## trigonal Cd7Te8Zn in P3m1
PBEsol results
elastic Debye temperature θ_D: 163.1 K

## RhPdZnAl in P4mm
PBEsol results
electronic density of states near the Fermi level (within about 0.2 eV): 0.304 states/eV per atom
Fermi velocity averaged over the Fermi surface: 5.946 10⁵ m/s
Voigt–Reuss–Hill shear modulus: 66.99 GPa
VRH-averaged elastic modulus E: 179.5 GPa
stiffness matrix element C11: 233.4 GPa
stiffness matrix element C12: 170.1 GPa